When C-doped monoclinic Hf0.5Zr0.5O2 (P21/c) with 6.25% of cation sites substituted (stress-free, one quasi-random Hf15Zr15C2O64 cell) is calculated with DFT (PBEsol), the orientationally averaged static dielectric constant, clamped cell is 18.2, the smallest eigenvalue of the static εr tensor at zero strain change is 15.9, the intermediate principal value of the clamped static dielectric tensor is 18.9 and the largest principal static dielectric constant at fixed strain is 19.7. When monoclinic (P21/c) HfO2 with La on 12.5% of the cation sites and Ta on 12.5% of the cation sites (stress-free, one quasi-random Hf24La4Ta4O64 cell) is calculated with DFT (PBEsol), the orientationally averaged static dielectric constant, clamped cell is 21.1, the smallest eigenvalue of the static εr tensor at zero strain change is 16.8, the intermediate principal value of the clamped static dielectric tensor is 22.0 and the largest principal static dielectric constant at fixed strain is 24.6. When P42/nmc-phase ZrO2 whose cation sites are 6.25% Y and whose O sites are 1.56% vacant, the vacancies compensating the dopant (clamped to the polar phase's (111) plane at +1% biaxial strain, in its own lowest orientation, one quasi-random Zr30Y2O63 cell) is calculated with r2SCAN+rVV10 (remark: this method missed its lab check), the orientationally averaged static dielectric constant, clamped cell is 44.0, the static εzz at fixed strain, z along the film normal and the fourfold axis at about 55° to z is 32.2, the smallest eigenvalue of the static εr tensor at zero strain change is 20.1, the intermediate principal value of the clamped static dielectric tensor is 41.0 and the largest principal static dielectric constant at fixed strain is 70.8. We ran DFT-LDA on a superlattice of alternating (001) layers of rock-salt SrO and BaO (3 and 1 cation planes in turn, stress-free, space group P4/mmm, pseudocubic axes a ≤ b, single domain at 0 K and fixed strain) (remark: not checked against measurements; a very soft mode makes the permittivity uncertain normal to the layers; functionals disagree over twofold along one direction) and found that its mean static relative permittivity is 181, its static dielectric constant perpendicular to the layers is 487, its static dielectric constant along a is 27.6, its static permittivity in the b direction is 27.6 and its static dielectric constant along c is 487. When P42/nmc-phase ZrO2 whose cation sites are 6.25% Sr and whose O sites are 3.12% vacant, the vacancies compensating the dopant (clamped to the polar phase's (111) plane at 0% biaxial strain, in its own lowest orientation, one quasi-random Zr30Sr2O62 cell) is calculated with DFT-LDA (remark: the same calculation in r2SCAN+rVV10 missed its lab check), the orientationally averaged static dielectric constant, clamped cell is 36.3, the static εzz at fixed strain, z along the film normal and the fourfold axis at about 55° to z is 31.9, the smallest eigenvalue of the static εr tensor at zero strain change is 24.7, the intermediate principal value of the clamped static dielectric tensor is 40.4 and the largest principal static dielectric constant at fixed strain is 43.9. We ran DFT (PBEsol) on anatase TiO2 with 2 Gd for Ti and 1 O vacancy in 12 formula units (lowest arrangement found, stress-free, space group P1, the ideal anatase cell's axes a ≤ b, single domain at 0 K and fixed strain) (remark: the same calculation in r2SCAN+rVV10 missed its lab check; the anatase cell is partly reconstructed; the cell is polar, so this may be a frozen ferroelectric's response) and found that its mean static relative permittivity is 30.4, its static dielectric constant along a is 26.5, its static permittivity in the b direction is 33.9 and its static dielectric constant along c is 30.9. When P42/nmc-phase Hf0.5Zr0.5O2 whose cation sites are 6.25% Gd and whose O sites are 1.56% vacant, the vacancies compensating the dopant (clamped to the polar phase's (001) plane at 0% biaxial strain, in its own lowest orientation, one quasi-random Hf15Zr15Gd2O63 cell) is calculated with r2SCAN meta-GGA (remark: the same calculation in r2SCAN+rVV10 missed its lab check; the tetragonal cell is distorted, and is tetragonal only on average), the orientationally averaged static dielectric constant, clamped cell is 33.8, the out-of-plane static permittivity at fixed strain, fourfold axis in plane is 40.6, the smallest eigenvalue of the static εr tensor at zero strain change is 20.7, the intermediate principal value of the clamped static dielectric tensor is 39.8 and the largest principal static dielectric constant at fixed strain is 40.8. We ran HSE06 hybrid DFT on Pca2₁ HfO2 with Zr on 50% of cation sites, the dopants filling neighbouring cation planes one after another along b (stress-free, Hf16Zr16O64 cell) and found that its orientationally averaged static dielectric constant, clamped cell is 22.7, its εa at fixed strain (static, long axis) is 19.7, its strain-clamped static dielectric constant εbb is 24.6 and its εcc(0) at fixed strain, c being the polar axis is 23.8.